DFT results

With DFT-r2SCAN, we obtain for S substituting for Ru at the RuAl(110)/Si-terminated 3C-SiC(111) coincidence interface (one solute atom per 1.64 nm², matched at 13:20 surface cells, rotated by 16.1°, SiC strained by 0.8% and -1.3%) (remark: not checked against measurements; an idealized interface, with no sites tried inside the SiC; the host has moments that may be an artifact; includes a transfer of charge that parted faces wouldn't have) a surface segregation energy from a substitutional site in bulk RuAl to the SiC fracture surface (negative if favorable) of -3.74 eV.